| crystal | space group | method | average volume per atom [Å^3/atom] |
|---|---|---|---|
| CsYbS2 | P63/mmc | DFT-r2SCAN | 28 |